Calculated properties

At the r²SCAN level, Mg4In5 (space group I4/mmm) shows an optical reflectivity R at 450 nm of 89 %, an optical reflectivity R at 550 nm of 89 %, an optical reflectivity R at 633 nm of 89 % and an optical reflectivity R at 650 nm of 89 %.
At the r²SCAN level, trigonal Ba₃Lu₂UO₉ (space group P3̄m1) shows an average partial charge on barium by Bader partitioning of 1.59 e, an average partial charge on lutetium by Bader partitioning of 2.16 e, an average partial charge on uranium by Bader partitioning of 2.93 e and an average partial charge on oxygen by Bader partitioning of -1.34 e.
According to r²SCAN, trigonal CoSn₄ (space group P3₁21) has an average partial charge on cobalt by Bader partitioning of -0.43 e and an average partial charge on tin by Bader partitioning of 0.11 e.
According to r²SCAN, rhombohedral Ti₈C₄ON₃ (space group R3̄m) has a magnitude of the N quadrupole coupling constant of 0.150 MHz and a max. NQR freq. (N) of 0.133 MHz.